HfTe (P4/nmm)
functional: PBEsol with the coupling to phonons
electronic specific heat coefficient γ: 4.74 mJ/(mol K²)

rhombohedral Ti2NH (R-3m)
functional: PBEsol with the coupling to phonons
electronic specific heat coefficient γ: 4.46 mJ/(mol K²)

cubic LaY (Fd-3m)
functional: PBEsol with the coupling to phonons
electronic specific heat coefficient γ: 15.89 mJ/(mol K²)

tetragonal Th2Ni2SnBi (P-4m2)
functional: PBEsol with the coupling to phonons
electronic specific heat coefficient γ: 11.20 mJ/(mol K²)